First-principles data

According to LAK on r2SCAN geometries, a Zn atom (with a share of the trapped electrons; neighbours O at 1.91 and 1.97 Å; nearest metal In at 2.63 Å; 1.79 Å from the defect) at an O vacancy (charge 0; the missing O was bonded to 1 In and 3 Zn; nearest metals Zn at 1.8 Å, In at 1.9 Å, Zn at 2.3 Å and Zn at 2.7 Å) in amorphous InGaZnO4 of low density (5.24 g/cm³) (remark: such values missed their lab check; a learned potential made the glass) has a C_Q(⁶⁷Zn) of 41.4 MHz and an electric field gradient asymmetry parameter of 0.38. At the r2SCAN+rVV10 level, the etch step (*O)2Si(OH)2 + HF(g) + HF(g) → (*O)2SiF(OH) + HF(g) + H2O(g) (HF replacing OH, with a second HF as the proton's relay) on silanol-terminated alpha-quartz SiO2 (0001) surface, 9.7 OH nm⁻², all geminal (A = 1.44 nm² per surface cell) (remark: this method missed its lab check on barriers) shows an activation energy from the adsorbed state of 0.66 eV, an ETS − E_separated reactants of -0.38 eV, a reverse barrier from the adsorbed products of 0.96 eV and an overall barrier height with desorption, max(Ej − Ei) for state j after state i of 1.22 eV.